At the r2SCAN level, a Cl–Li defect pair (Cl_O–Li_Ga) in monoclinic gallium(III) oxide (remark: the host may rearrange around Cl_O–Li_Ga(+2)) shows a transition level above valence band (+2/+1) of -0.49 eV.

At the r²SCAN with HSE06 band edges level, La on Zn's site in La3ZnAlS7 [P63] shows a zero phonon line (hole capture at charge 0) of 2.67 eV, a relaxation energy (hole capture at charge 0) of 0.78 eV, a mean phonon energy (hole capture at charge 0) of 25 meV, a lower bound on the Huang Rhys factor (hole capture at charge 0) of 31.3, a classical barrier to nonradiative capture (hole capture at charge 0) of 1.14 eV and an emission peak if radiative (hole capture at charge 0) of 1.89 eV.

At the HSE06 level, Mg at the Lu position in Fr₃Lu(PO₄)₂ [P3̄m1] (remark: further charges may be stable) shows a transition level above valence band (0/-1) of 0.87 eV and a transition level below conduction band (0/-1) of 5.21 eV.

At the r2SCAN level, the Zr₃Al₂O (110) surface [P4₁32] (outermost layer 2 Zr, subsurface 2 Al) shows an outer atoms move out from slab middle (Zr) of -0.12 Å.

According to r2SCAN, the ordered Ba₀.₇₅Sr₀.₀₅Ca₀.₂ (115) surface [P4/mmm] (outermost layer Ba₁₅SrCa₄, subsurface Ba₁₅SrCa₄) has a tensile surface stress averaged over directions of -0.1 N/m.

According to r2SCAN, the Sr₃Fe₂O₇ (103) surface [I4/mmm] (outermost layer O, subsurface a half-occupied layer of Sr and FeO) has a surface energy of 1.40 J/m².

According to r2SCAN, a random alloy of Sc0.75La0.25Pd3 [Pm-3m] has a mean nearest neighbour distances (Sc–Pd) of 2.83 Å and a mean nearest neighbour distances (La–Pd) of 2.92 Å.

According to r²SCAN with HSE06 band edges, interstitial Mg in MgZn7O8 [P3m1] (remark: further charges may be stable) has a transition level above valence band (+2/+1) of 2.64 eV, a transition level below conduction band (+2/+1) of 0.18 eV, a transition level above valence band (+1/0) of 2.77 eV and a transition level below conduction band (+1/0) of 0.04 eV.